crystal; symmetry; case; theory; remark; defect formation energy [eV]
intermetallic Zr3IrRh2Zn3; P31m; neutral nitrogen at an interstitial site (N_i), 27-atom supercell, referenced to the pure elements; r2SCAN+SOC; doubtful: it includes the strain energy of another functional's geometry; -1.31